- α-quartz SiO₂ [P3₂21], (B(Si) + Cuᵢ) complex, charge -1, spin 1/2, about C2 symmetry, nucleus: O with 2 Si at 1.59 to 1.65 Å, 3.57 Å from the atom with the most spin, mean of 2 alike: DD-PBE0 on HSE06 geometries (remark: this charge is never the stable one) isotropic hyperfine parameter a for ¹⁷O -10.6 MHz, axial component of the ¹⁷O hyperfine tensor, (A∥ − A_iso)/2 -1.89 MHz, ¹⁷O nuclear quadrupole coupling e²Qq/h -5.57 MHz, spin density integrated over the atom's Voronoi cell 0.012 electrons